First-principles data

SnCd2SSe2 [P3m1]; MACE-MPA-0 (machine-learned potential); formation energy per atom -0.5 eV per atom
LiAgTe [Cmme]; WC (remark: doubtful: it includes the strain energy of another functional's geometry); formation energy per atom -0.4 eV per atom